DFT results

crystal; symmetry; theory; remark; result
lithium aluminum selenide (LiAlSe₂); R3̄m; PET-OMat-S (machine-learned potential); -; "lowest optical phonon frequency at Γ (imaginary shown as negative) 97.11 cm⁻¹; Tr(κ_L)/3 at 300 K 2.345 W m-1 K-1; in-plane (⊥ c) lattice thermal conductivity at 300 K 2.931 W m-1 K-1; lattice contribution to the c-axis thermal conductivity at 300 K 1.172 W m-1 K-1; mean κ_lat of the monoisotopic crystal at T = 300 K 2.371 W m-1 K-1"
bismuth oxytelluride (Bi₂O₂Te); I4/mmm; DFT (r2SCAN); -; lowest optical phonon frequency at Γ (imaginary shown as negative) 20.55 cm⁻¹
AlCuNiTi; P6₃mc; DFT-PBEsol; -; "lowest optical phonon frequency at Γ (imaginary shown as negative) 110.1 cm⁻¹; phonon-induced electrical resistivity parallel to the basal plane at 300 K 44.61 μΩ·cm; phonon-limited resistivity along the c axis at 300 K 82.19 μΩ·cm; e-ph coupling constant 0.323; electronic MFP λ_e (T = 300 K) 4.326 nm"
YMnIr2Al; I-4m2; MACE-MPA-0 (machine-learned potential); not the ground state; lowest optical phonon frequency at Γ (imaginary shown as negative) 88.77 cm⁻¹